Simulation summary

When TaV5W6 intermetallic (Immm, no. 71) is calculated with GGA-PBEsol, the bulk modulus K is 262 GPa.
When the thallium aluminum gallium selenide Tl2AlGaSe4 (I-42m, no. 121) is calculated with PBEsol+D3, the bulk modulus K is 38 GPa.
When Mn3Fe9CoNi2 (Cm) is calculated with MEAM (force field), the bulk modulus K is 170 GPa.
We ran GGA-PBEsol on the lanthanum gallium telluride La2GaTe (Cmcm, no. 63) and found that its bulk modulus K is 56 GPa.
When TaCuZn2 intermetallic (Cmmm, no. 65) is calculated with r²SCAN, the bulk modulus K is 152 GPa.
We ran MACE-MPA-0 (machine-learned potential) on YNiAu intermetallic (P21/c, no. 14) and found that its bulk modulus K is 97 GPa.
When Ti2CrCN2 (Immm, no. 71) is calculated with MACE-MPA-0 (machine-learned potential), the bulk modulus K is 249 GPa.
When In2TeS (Pmn21, no. 31) is calculated with GGA-PBEsol, the bulk modulus K is 29 GPa.
When Pd2Ni (Immm) is calculated with PET-OMat-S (machine-learned potential), the bulk modulus K is 169 GPa.
We ran GGA-PBEsol on CdZnGe2O6 (C2/c, no. 15) and found that its bulk modulus K is 84 GPa.
We ran PET-MAD-S 1.6 (machine-learned potential) on GaIn4AsPSb3 (Pm, no. 6) and found that its bulk modulus K is 50 GPa.
When KAcSeTe (R3m, no. 160) is calculated with GGA-PBEsol, the bulk modulus K is 28 GPa.